titanium tungsten silicide (Ti<sub>2</sub>WSi<sub>6</sub>) (space group C222) | r²SCAN | average net Bader charge per Ti atom: 1.26 e | average net Bader charge per W atom: 0.16 e | average net Bader charge per Si atom: -0.45 e
intermetallic La<sub>3</sub>In<sub>2</sub>Ga<sub>4</sub> (space group C2/m) | r²SCAN | average net Bader charge per La atom: 1.46 e | average net Bader charge per In atom: -0.70 e | average net Bader charge per Ga atom: -0.74 e